Calculated properties

Task: estimate the MACE-MPA-0+D3(BJ) (machine-learned potential) result for ZnInPSe [R3m, no. 160].
Answer: volume 24 Å³/atom